First-principles data

[LAK ΔSCF on r²SCAN geometries] amorphous InGaZnO_x (In/Ga/Zn molar ratio 3/2/1), In atom (with a share of the trapped electrons; neighbours O at 2.13, 2.21, 2.41 and 2.52 Å; nearest metal In at 2.87 Å; 5.37 Å from the defect) at interstitial H (charge -1; as a hydroxyl; nearest metals Ga at 2.3 Å, Zn at 2.6 Å, In at 2.7 Å, Ga at 2.7 Å and Ga at 3.0 Å) (remark: not checked against measurements; a learned potential made the glass; it may ionize in a larger cell; metals trap two of the electrons, and in HSE06 such forms are almost never as stable as charge +1; without the cell's charged background, about 0.2 eV higher per unit of positive charge): XPS chemical shift ΔE_b of the In 3d level relative to its mean in the defect-free film = -0.36 eV